DFT results

CsO₃Br (R3m)
functional: DFT (PBEsol)
bulk elastic modulus: 18 GPa

W₂V₂CN (I-4m2)
functional: SevenNet-l3i5 (machine-learned potential)
bulk elastic modulus: 267 GPa

SnAl₂Ag₃Sr₆ (C2)
functional: HSE06 hybrid DFT
remark: doubtful: it relaxed to a cell whose proportions differ from the given one's by over 8%
bulk elastic modulus: 26 GPa

PtCo₅ (Cmmm)
functional: SevenNet-0 (machine-learned potential)
bulk elastic modulus: 215 GPa

RhCo₃O₈ (R-3m)
functional: rVV10
remark: doubtful
bulk elastic modulus: 82 GPa

Na2TaNb5O16 (P1)
functional: DFT (PBEsol)
remark: doubtful: the cell isn't fully relaxed
bulk elastic modulus: 107 GPa

Ni₂ScSi₂ (I4/mmm)
functional: PET-OMAD-S (machine-learned potential)
bulk elastic modulus: 148 GPa

Mg₂NaRbP₂ (P4mm)
functional: PET-OMat-S (machine-learned potential)
bulk elastic modulus: 19 GPa

Ca2Sn3 (Immm)
functional: MACE-MPA-0 (machine-learned potential)
bulk elastic modulus: 36 GPa

RhTa₂Si₂ (P4/mbm)
functional: DFT (PBEsol)
bulk elastic modulus: 233 GPa

WCdBa₂O₆ (I4/m)
functional: PET-OMAD-S (machine-learned potential)
bulk elastic modulus: 126 GPa

Y2RuSi (Amm2)
functional: HSE06 hybrid DFT
bulk elastic modulus: 90 GPa

Ga₃In₃Sc₂N₈ (P3m1)
functional: PET-MAD-S 1.6 (machine-learned potential)
bulk elastic modulus: 153 GPa

HfBaAs₂ (R-3m)
functional: DFT (PBEsol)
bulk elastic modulus: 70 GPa

ZnPdYSi₂ (I-4m2)
functional: MACE-MPA-0 (machine-learned potential)
bulk elastic modulus: 107 GPa

SnNbTiC (P6₃mc)
functional: DFT (PBEsol)
bulk elastic modulus: 167 GPa

Hf3SeS4Te (P1)
functional: rVV10
bulk elastic modulus: 33 GPa

BeZnCd2Se4 (P-42m)
functional: PET-OMAD-S+D3(BJ) (machine-learned potential)
bulk elastic modulus: 64 GPa

Zn₄Cd₂TeSSe₄ (P1)
functional: DFT (PBEsol)
bulk elastic modulus: 59 GPa

Ba2Ge3Sn (Pmm2)
functional: PET-OMat-S (machine-learned potential)
bulk elastic modulus: 35 GPa

Cd₂BaCs₂O₄ (C2/m)
functional: MACE-MPA-0+D3(BJ) (machine-learned potential)
bulk elastic modulus: 39 GPa

CsKPdO2 (C2/m)
functional: DFT (PBEsol)
bulk elastic modulus: 52 GPa

GaMg₃C (Pm-3m)
functional: SevenNet-l3i5 (machine-learned potential)
bulk elastic modulus: 65 GPa

SnZn₂SiN₄ (I-4)
functional: PET-MAD-S 1.6 (machine-learned potential)
bulk elastic modulus: 171 GPa